Simulation summary

TmAgTe₂ (P4̄2₁m) | r2SCAN+rVV10 and r2SCAN | max. longitudinal piezo coefficient e: 0.29 C/m² | longitudinal piezoelectric d constant maximised over direction: 3.9 pC/N | maximum shear piezoelectric coefficient d: 13.2 pC/N | hydrostatic d coefficient magnitude: 0.0 pC/N | maximum longitudinal piezoelectric voltage coefficient g$_{33}$*: 24.6 mV m/N | highest thickness coupling coefficient k_t²: 0.6 %
Ag3GeSe2S2 (C2), at 300 K | DFT-r2SCAN | heat-carrier mean free path (median): 26 nm | median speed of heat-carrying phonons: 1.4 km/s | median relaxation time of heat-carrying phonons: 19 ps